{"compound": "HfTi2SiS8", "space_group": "Pmma", "system": "2 + 2 superlattice", "method": "PBEsol", "mean separation ⟨d⟩ between silicon and its 6 closest neighbors [Å]": 2.326}